With r²SCAN, we obtain for Nb_W in MoS2Se2W [Pmn2_1] (1 out of 4) (remark: doubtful: it includes the strain energy of another functional's geometry) a ΔE_sub of -0.92 eV.

Calculations on Cu_Mg in GeMg2N4Sn [Pmn2_1] (1 out of 8) with GGA-PBEsol yield a net spin magnetization integrated over the cell of 1 μ_B and a largest local spin magnetic moment μ_spin of 0.435 μ_B.

Calculations on W3MoS2Se6 [Cm] with mTASK yield a computed largest energy gap near the Fermi level of 1.302 eV and a computed energy gap between occupied and unoccupied states of 1.302 eV.

Calculations on Ag2Se3Sn [Cmc2_1] with r²SCAN+D3(BJ)-ATM yield an average volume per atom of 27.5 Å³ per atom.

Calculations on Cr23C6 [Fm-3m] with HSE06 yield a formation energy per atom of 0.78 eV/atom. Measurements on it find a formation enthalpy of -87.2 kcal/mol (298 K).

With EAM (force field), we obtain for Mg2CuAl [P4mm] a C44 of 24.03 GPa, a ν_VRH of 0.351, a polycrystalline longitudinal sound velocity of 5.252 km/s, a shear sound speed (polycrystalline) of 2.519 km/s and a θD from elastic constants of 319.7 K.

Calculations on L21 AlCo2Mn with r²SCAN yield a DOS within ~0.4 eV of EF of 0.694 states/eV per atom, a DOS spin polarization near EF of 31.67 % and a largest local spin magnetic moment μ_spin of 2.896 μ_B.

With HSE06, we obtain for Ag2Se3Si(010) surface [P2_1/c] (film thickness 6.9 Å) a surface energy of 0.22 J m-2.

Calculations on Al12Re [Im-3] with PET-OMAD-S (machine-learned potential) yield an average volume per atom of 16.1 Å³ per atom.

With GGA-PBEsol, we obtain for Ca4SeTe3 [Cmmm] an incompressibility of 43 GPa.

Calculations on AsCoNi [Pnma] with MACE-MPA-0 (machine-learned potential) yield an incompressibility of 181 GPa.

With GGA-PBEsol, we obtain for B_N in pyrite-type N2Si (1 out of 16) (remark: doubtful: two programs disagree under PBEsol) a largest local spin magnetic moment μ_spin of 0.193 μ_B.

Calculations on Cs substituting for Ba in BaMgLaRuO6 [I-4] (1 in 4) with LDA (remark: not the ground state) yield a net spin magnetization integrated over the cell of 10.91 μ_B and a largest local spin magnetic moment μ_spin of 1.624 μ_B.

Calculations on Hf_Ti (next to 12 Co, 2 Ta and 2 Ti) in Co8TaTi3 [P-4m2] (1 out of 6) with GGA-PBEsol (remark: doubtful) yield a net spin magnetization integrated over the cell of 2.098 μ_B.

With GGA-PBEsol, we obtain for AsAuCa(11-20) surface [P6_3mc] (film thickness 8.8 Å) a surface energy of 0.91 J m-2.

Calculations on wurtzite AlP(11-20) surface [P6_3mc] (film thickness 7.7 Å) with revTPSS (remark: doubtful: it includes the strain energy of another functional's geometry) yield a surface energy of 0.83 J m-2.

With AM05, we obtain for the (100) surface of MgZn2S3 [I-4m2] (3.8 Å film) an IP of 6.29 eV.

Calculations on Fe_Nb in pyrochlore Ca2Nb2O7 (1 out of 8) with r²SCAN (remark: doubtful) yield a ΔE_sub of 6.68 eV.

With LDA, we obtain for neutral V_Ir (site 3 of 3) in Ir3Sc2Sn2 [R3m] (calculated in a cell of 28 atoms) a DOS within ~0.4 eV of EF of 0.458 states/eV per atom.

With WC, we obtain for neutral F_i in BaLa2S4 [Cmcm] (relative to the pure elements, supercell of 28 atoms) (remark: doubtful: it includes the strain energy of another functional's geometry) a ΔEf of -2.61 eV.

Calculations on LaO3Y(10-11) surface [P6/mmm] (film thickness 4.0 Å) with r²SCAN yield a surface energy of 0.70 J m-2.

With PET-MAD-S 1.6 (machine-learned potential), we obtain for Cu2ZnGeTe4 [C2] an average volume per atom of 27.3 Å³ per atom.

Calculations on neutral Kr_i in IrO6RuSr [P312] (calculated in a cell of 27 atoms) with HSE06 (remark: doubtful) yield a computed largest energy gap near the Fermi level of 1.405 eV, a computed energy gap between occupied and unoccupied states of 1.405 eV, a net spin magnetization integrated over the cell of 3 μ_B and a largest local spin magnetic moment μ_spin of 1.954 μ_B.

With HSE06, we obtain for neutral B_i in Cu8Sb [I4/mmm] (calculated in a cell of 27 atoms) a DOS within ~0.4 eV of EF of 0.245 states/eV per atom.

Calculations on BaLa2Pt(11-20) surface [R-3m] (film thickness 8.4 Å) with optB88-vdW yield a WF of 1.73 eV.

Calculations on the (101) surface of Mg2Sc2Ir4B [I4/mmm] (18.7 Å film) with GGA-PBEsol yield a WF of 4.07 eV.

Calculations on Al5NiRh2Ru2(110) surface [P4mm] (film thickness 4.2 Å) with HSE06 yield a computed bandgap energy of 0.00 eV.

Calculations on AgCsS3Te [P2_1/c] with GGA-PBEsol yield an average volume per atom of 28.3 Å³ per atom.

Calculations on BiCa2Sb(11-20) surface [R3m] (film thickness 9.8 Å) with r²SCAN+SOC yield a conduction band minimum below the vacuum level of 3.71 eV.

Calculations on Cd substituting for In (12-fold site) in DyCoIn5 [P4/mmm] (1 in 20) with r²SCAN (remark: doubtful) yield a net spin magnetization integrated over the cell of 18.45 μ_B.

Calculations on magnetite (Fe3O4) [Fd-3m] with r²SCAN yield a DOS within ~0.4 eV of EF of 0.478 states/eV per atom, a DOS spin polarization near EF of -99.90 % and a largest local spin magnetic moment μ_spin of 3.962 μ_B. In experiments on it, the ordered moment is 3.82 μB (single crystal, for Fe, 298 K, A (tetrahedral) site, 1.2% Ti, room temperature uncertain).

Calculations on neutral H_i in Au2CuSc3Zn3 [P31m] (relative to the pure elements, supercell of 27 atoms) with r²SCAN+SOC (remark: doubtful: it includes the strain energy of another functional's geometry) yield a ΔEf of -0.09 eV.